Computed values

Calculations on the band of the symmetric C-H stretch of CH3 bonded to O (3 modes per cell) at the reacting site after the step O-H* + Si(nPr)(OMe)3 → O-Si(OMe)3* + C3H8 on α-cristobalite SiO2(101) surface with 4.9 single silanol groups per nm² (in-plane cell area of 1.6 nm²) with r²SCAN+rVV10 (remark: not checked against measurements; the product may have lower forms) yield an infrared intensity (per cell, field normal to the surface) of 36 km/mol.